Formula; Symmetry; Functional; Result
Sc6WO12; R-3; an optimally tuned hybrid (PBE-based, with a spin-orbit correction); excess of the minimum direct energy gap over E_g as predicted by the optimally tuned hybrid 0.07 eV
β-ZrNCl; -; an optimally tuned hybrid (PBE-based, with a spin-orbit correction); excess of the minimum direct energy gap over E_g as predicted by the optimally tuned hybrid 0.44 eV
Ag₂InBSe₄; I4̄, #82; an optimally tuned hybrid (PBE-based, with a spin-orbit correction); excess of the minimum direct energy gap over E_g as predicted by the optimally tuned hybrid 0.04 eV
InS; Pnnm, #58; an optimally tuned hybrid (PBE-based, with a spin-orbit correction); excess of the minimum direct energy gap over E_g as predicted by the optimally tuned hybrid 0.33 eV
Bi₂Mg₄O₉; P3̄c1, #165; an optimally tuned hybrid (PBE-based, with a spin-orbit correction); excess of the minimum direct energy gap over E_g as predicted by the optimally tuned hybrid 0.00 eV
Ag₂InGaSe₄; I4̄, #82; an optimally tuned hybrid (PBE-based, with a spin-orbit correction); excess of the minimum direct energy gap over E_g as predicted by the optimally tuned hybrid 0.00 eV
K₄Be₃O₅; C2/c, #15; an optimally tuned hybrid (PBE-based); "excess of the minimum direct energy gap over E_g as predicted by the optimally tuned hybrid 0.06 eV; optimally tuned α_SR 33.9 %; quadratic spread of the Wannier function used to tune the functional 1.13 Å²"
cubic La₂O₃; Ia3̄, #206; an optimally tuned hybrid (PBE-based, with a spin-orbit correction); excess of the minimum direct energy gap over E_g as predicted by the optimally tuned hybrid 0.12 eV
Ba₃OSe₂; C2/c, #15; an optimally tuned hybrid (PBE-based, with a spin-orbit correction); excess of the minimum direct energy gap over E_g as predicted by the optimally tuned hybrid 0.05 eV
Ra₂WO₅; P1, #1; an optimally tuned hybrid (PBE-based, with a spin-orbit correction); excess of the minimum direct energy gap over E_g as predicted by the optimally tuned hybrid 0.05 eV
Na₂AgP; Cmcm, #63; an optimally tuned hybrid (PBE-based, with a spin-orbit correction); excess of the minimum direct energy gap over E_g as predicted by the optimally tuned hybrid 0.04 eV
Sr₂CdAs₂; Cmc2₁, #36; an optimally tuned hybrid (PBE-based, with a spin-orbit correction); excess of the minimum direct energy gap over E_g as predicted by the optimally tuned hybrid 0.00 eV
HfS₃; P2₁/m, #11; an optimally tuned hybrid (PBE-based, with a spin-orbit correction); excess of the minimum direct energy gap over E_g as predicted by the optimally tuned hybrid 0.04 eV
Mg₃ZnO₄; Pm3̄m, #221; an optimally tuned hybrid (PBE-based, with a spin-orbit correction); excess of the minimum direct energy gap over E_g as predicted by the optimally tuned hybrid 1.05 eV
cubic pyrochlore Y₂Ge₂O₇; -; an optimally tuned hybrid (PBE-based, with a spin-orbit correction); excess of the minimum direct energy gap over E_g as predicted by the optimally tuned hybrid 0.10 eV
CuCd₂AlS₄; I4̄, #82; an optimally tuned hybrid (PBE-based, with a spin-orbit correction); excess of the minimum direct energy gap over E_g as predicted by the optimally tuned hybrid 0.00 eV